compound, space group, case, theory, remark, result
Cs2CaTeS, Ima2, -, HSE12, -, orientationally averaged effective hole mass (harmonic average) 1.106 m0; maximum zone-centre vibrational frequency of the computational cell 288.0 1/cm
Ba2HgP2, I4/mmm, -, PET-OMat-S (machine-learned potential), -, incompressibility 28 GPa
LiYOSe, R3m, -, SevenNet-0+D3(BJ) (machine-learned potential), doubtful: it relaxed to a cell whose proportions differ from the given one's by over 8%; without LO-TO splitting, ω_max(Γ) 381 1/cm
HfPtSe3Te, P3m1, -0.75% biaxial strain in the (0001) plane, rVV10, -, V/N 25 Å³ per atom
AuGaSe2, I-42m, -, PBEsol, -, orientationally averaged effective hole mass (harmonic average) 0.500 m0; G_Hill 9.30 GPa; Young's modulus (Voigt–Reuss–Hill average) 25.26 GPa; elastic stiffness constant C11 54.17 GPa; elastic stiffness constant C12 47.66 GPa; elastic stiffness constant C13 11.03 GPa
VWB4, Immm, -, HSE06, -, V/N 8 Å³ per atom
HgZn3Se3Te, P3m1, -, MN15-L, -, conduction-band effective mass 0.10 m0
ZnCd3SeTe3, Pmm2, -, r2SCAN, -, V/N 32 Å³ per atom